First-principles data

formula, symmetry, theory, mean atomic volume [Å³/atom]
K7O2IBr2, I4/mmm, r²SCAN+rVV10, 29.9
La2Ru2In, C2/c, DFT (r2SCAN), 23.9
monoclinic Pd3SnSb, "Cm, No. 8", DFT (r2SCAN), 19.1
rhombohedral PdTi4Se8, "R-3m, No. 166", DFT (r2SCAN), 22.2
orthorhombic Hf3TiN2, "Amm2, No. 38", DFT (r2SCAN), 14.6
tetragonal TiPtCu, "I4mm, No. 107", DFT (r2SCAN), 14.4
tetragonal Hf6MoPt, "I4/mmm, No. 139", DFT (r2SCAN), 20.1
Sc4AuZn3, P4/mmm, DFT (r2SCAN), 18.7
orthorhombic Sr2Cu4Al5, "Fmmm, No. 69", DFT (r2SCAN), 19.0
tetragonal BaMg4Zn4, "P42/nmc, No. 137", DFT (r2SCAN), 22.9
orthorhombic Ni2SnSb, "Pmmn, No. 59", DFT (r2SCAN), 17.0
CuAu2F8, P21/c, DFT (r2SCAN), 13.8
Mg3Bi, P63/mmc, DFT (r2SCAN), 24.1
monoclinic NaAsF4, "P21/c, No. 14", r²SCAN+rVV10, 14.6
tetragonal Y2Co2Zn, "P4/mbm, No. 127", DFT (r2SCAN), 19.0
Li2CuO2F, C2/m, DFT (r2SCAN), 9.0